Computed values

crystal & space group & method & mean distance from the Cd site to its first shell of neighbours [Å] \\
\hline
Cd$_{2}$Na$_{6}$Zn & C2/m & PBEsol & 2.601 \\